crystal, symmetry, system, functional, remark, EA [eV], expt.
Cs2LaAgI6, -, "thin (10-10)-oriented layer, thickness ≈ 7 Å, Br substituted for the outermost I", r2SCAN meta-GGA, -, 2.11, -
PbAl2ZrO6, P-3m1, "(10-10) surface, 11.9 Å film", vdW-DF3-opt2, -, 3.25, -
In2Al3P3As2, Imm2, "(010) surface, 8.1 Å film", r2SCAN meta-GGA, -, 4.11, -
Ag2SnTe3, "Cmc2_1, no. 36", "(100) slab, film 13.5 angstroms in thickness", DFT (PBEsol), -, 4.35, -
YSc2InN4, "Imma, no. 74", "(110) slab, film 4.6 angstroms in thickness", HSE06 hybrid DFT, -, 2.02, -
Pb4SnSe5, "C2/m, no. 12", "(100) slab, film 12.4 angstroms in thickness", DFT (PBEsol), -, 3.91, -
CaTlI3, "P2_1/m, no. 11", "atomically thin sheet, layer number N = 1", r2SCAN+rVV10, -, 2.55, -
Cs2NaTiBr6, -, "thin (110)-oriented layer, thickness ≈ 8 Å, Cl substituted for the outermost Br", r2SCAN meta-GGA, -, 3.75, -
BaIrPtO6, "P312, no. 149", "(11-20) slab, film 7.9 angstroms in thickness", HSE06 hybrid DFT, -, 5.07, -
Ti3Pt2NiSi3, "P3m1, no. 156", "(11-20) slab, film 4.1 angstroms in thickness", HSE06 hybrid DFT, -, 3.76, -
cadmium monoxide, -, "thin (10-10)-oriented layer, with a thickness of about 13 Å", optB86b-vdW, -, 5.57, -
Zn3SSeTe, "Imm2, no. 44", "(100) slab, film 4.0 angstroms in thickness", HSEsol, -, 3.00, -
LiCaCoH6, -, "(110) film, about 9 Å thick", r2SCAN meta-GGA, -, 2.72, -
Y2SSe2, Immm, "(010) surface, 11.2 Å film", DFT (PBEsol), -, 4.26, -
calcium metatantalate, "C2/m, no. 12", "(010) slab, film 7.6 angstroms in thickness", mBEEF, -, 2.71, -
ordered In0.5Ga1.5NAs, "Cm, no. 8", "(010) slab, film 9.0 angstroms in thickness", HSE03, -, 4.40, -
Mg2CdSe2Te, "Cmc2_1, no. 36", "(100) slab, film 13.0 angstroms in thickness", HSE06 hybrid DFT, -, 3.34, -
Cd3Se2Te, "Imm2, no. 44", "(010) slab, film 13.2 angstroms in thickness", DFT (PBEsol), -, 4.41, -
ZnSb2, "P4_32_12, no. 96", "(100) slab, film 8.9 angstroms in thickness", EV93, -, 3.52, -
LiMgBN2, "I-4m2, no. 119", "(100) slab, film 7.6 angstroms in thickness", revTPSS, -, 2.03, -
Pb3SeTe2, "Immm, no. 71", "(001) slab, film 13.4 angstroms in thickness", r2SCAN meta-GGA, -, 4.06, -
ZrICl, "C2/m, no. 12", "atomically thin sheet, layer number N = 1", HSE06+D3, -, 3.30, -
Hf2PtSe3Te3, Cm, "sheet, 1 layer", r2SCAN+D3(BJ)+SOC, "doubtful: the cells may differ in a second way, such as a distortion that only some of them made, so their differences needn't come from the stated change", 4.39, -
Ca2MgPAs, Cmc21, "(110) surface, 12.2 Å film", HSE06 hybrid DFT, -, 2.02, -
Ag2WSe4, -, atomically thin sheet, r2SCAN meta-GGA, -, 4.01, -
K2CdCl4, C2/m, "(100) surface, 17.2 Å film", DFT-LDA, -, 2.91, -
ScIn2N3, "Immm, no. 71", "(010) slab, film 7.0 angstroms in thickness", DFT-LDA, -, 3.91, -
NaLiTe, P4/nmm, "(100) surface, 6.7 Å film", sX-LDA, -, 3.12, -
PbSnSSe, "Cm, no. 8", "(010) slab, film 10.6 angstroms in thickness", HSE06 hybrid DFT, -, 3.86, -
BaTiO3, C2/m, "(001) surface, 6.0 Å film", HSE06 hybrid DFT, -, 1.64, BaTiO3 (P4mm): electron affinity = 3.82 eV
CsZnInP2, "C2/m, no. 12", "(100) slab, film 13.3 angstroms in thickness", HISS+SOC, -, 2.54, -
SrInAlTe4, -, "(100) film, about 12 Å thick (on the ordered crystal's own axes)", optB88-vdW, -, 4.45, -